At the DFT-r2SCAN level, O interstitial defect in amorphous InGaZnO$_{4}$ (charge 0, as a peroxide ion, with O bonded to Ga at 1.91 Å, Ga at 2.08 Å, and O bonded to Zn at 2.00 Å, In at 2.17 Å) (remark: a learned potential made the glass) shows an oxygen–oxygen bond length of 1.476 Å, a maximum harmonic wavenumber ν̃_max of the defect atoms, host held fixed of 900 cm^-1 and a Bader charge averaged over those O atoms of -0.71 e.